{"compound": "freestanding HfO₂ membrane with (100) faces and 6 cation layers, derived from the monoclinic P21/c polymorph", "system": "each surface carrying 3 added H₂O per 27 Å²", "method": "r2SCAN+rVV10", "remark": "not checked against measurements; some molecules are loosely bound and turn easily; sensitive to the arrangement of H", "cation interlayer distance d_1,2, counted from the higher-vacuum-level face [Å]": 2.241, "cation interlayer distance d_2,3, counted from the higher-vacuum-level face [Å]": 2.779, "cation interlayer distance d_3,4, counted from the higher-vacuum-level face [Å]": 2.239, "cation interlayer distance d_4,5, counted from the higher-vacuum-level face [Å]": 2.778, "cation interlayer distance d_5,6, counted from the higher-vacuum-level face [Å]": 2.236}
{"compound": "a free-standing (011) film of 6 cation layers cut from polar orthorhombic (Pca21) ZrO2", "system": "polar axis c, 1×2 cell, with 1 × (O²⁻ added on the positive face and O²⁻ taken off on the negative face) per 76 Å² cell", "method": "r2SCAN+rVV10", "remark": "not checked against measurements", "out-of-plane distance between metal-ion layers 1 and 2, numbered from the positively poled face [Å]": 1.477, "out-of-plane distance between metal-ion layers 2 and 3, numbered from the positively poled face [Å]": 1.908, "out-of-plane distance between metal-ion layers 3 and 4, numbered from the positively poled face [Å]": 1.714, "out-of-plane distance between metal-ion layers 4 and 5, numbered from the positively poled face [Å]": 2.012, "out-of-plane distance between metal-ion layers 5 and 6, numbered from the positively poled face [Å]": 1.495}